Computed values

We ran HSE on Pd3Pt [I4/mmm] and found that its computed band gap is 0.00 eV.
We ran HSE on CuInVO5 [P21/c] and found that its computed band gap is 3.48 eV.
When Rb2RuBr2Cl4 [I4/mmm] is calculated with HSE, the computed band gap is 1.59 eV.
We ran HSE on Tl2Zr3S6 [C2/m] and found that its computed band gap is 0.00 eV.